Calculated properties

When YGa4(100) (Imma, orthorhombic) (8.8 Å slab) is calculated with r²SCAN, the average nearest-neighbor distance is 2.719 Å, the distance between the top and bottom atomic planes of the slab is 7.171 Å and the minimum nearest-neighbour distance is 2.559 Å.
We ran r²SCAN on Sr2Pd2Bi3(100) (C2/m, monoclinic) (10.6 Å slab) and found that its average nearest-neighbor distance is 2.850 Å, its distance between the top and bottom atomic planes of the slab is 8.709 Å and its minimum nearest-neighbour distance is 2.755 Å.
When RbSbTe2(11-20) (R3m, rhombohedral) (6.7 Å slab) is calculated with PBEsol, the average nearest-neighbor distance is 2.969 Å, the distance between the top and bottom atomic planes of the slab is 5.356 Å and the minimum nearest-neighbour distance is 2.713 Å.
When the (001) surface of CdSnGe2O6 (C2/c) (10.5 Å film) is calculated with PBEsol, the average nearest-neighbor distance is 1.830 Å, the distance between the top and bottom atomic planes of the slab is 9.736 Å and the minimum nearest-neighbour distance is 1.729 Å.
When a two-dimensional structure of V2CAs2 (R-3m, rhombohedral) (1-layer-thick film) is calculated with r2SCAN+D3(BJ), the average nearest-neighbor distance is 2.252 Å, the thickness between the outermost atoms is 6.049 Å and the cell parameter a is 2.967 Å.
We ran r²SCAN on La3RhSe2(110) (I4/mmm, tetragonal) (12.1 Å slab) and found that its average nearest-neighbor distance is 2.851 Å, its distance between the top and bottom atomic planes of the slab is 9.476 Å and its minimum nearest-neighbour distance is 2.674 Å.
We ran r²SCAN on Pd4Au3(010) (Immm, orthorhombic) (3.9 Å slab) and found that its average nearest-neighbor distance is 2.777 Å, its distance between the top and bottom atomic planes of the slab is 2.148 Å and its minimum nearest-neighbour distance is 2.722 Å.
We ran r²SCAN on Mg5Au6Ga(001) (Immm, orthorhombic) (20.8 Å slab) and found that its average nearest-neighbor distance is 2.781 Å, its distance between the top and bottom atomic planes of the slab is 18.71 Å and its minimum nearest-neighbour distance is 2.729 Å.
When HgSnSe(11-20) (P3m1, trigonal) (10.3 Å slab) is calculated with HSE06, the average nearest-neighbor distance is 2.823 Å, the distance between the top and bottom atomic planes of the slab is 9.098 Å and the minimum nearest-neighbour distance is 2.692 Å.
When a two-dimensional structure of Al2Se3 (P3m1, trigonal) (1-layer-thick film) is calculated with r2SCAN+D3(BJ), the average nearest-neighbor distance is 2.395 Å, the thickness between the outermost atoms is 6.199 Å and the cell parameter a is 3.748 Å.
We ran PBEsol on MoMn2Al(110) (P4/mmm, tetragonal) (4.2 Å slab) (remark: doubtful) and found that its average nearest-neighbor distance is 2.451 Å, its distance between the top and bottom atomic planes of the slab is 2.752 Å and its minimum nearest-neighbour distance is 2.401 Å.
We ran r²SCAN on AgSnBi(11-20) (R-3m, rhombohedral) (9.0 Å slab) and found that its average nearest-neighbor distance is 2.836 Å, its distance between the top and bottom atomic planes of the slab is 7.145 Å and its minimum nearest-neighbour distance is 2.695 Å.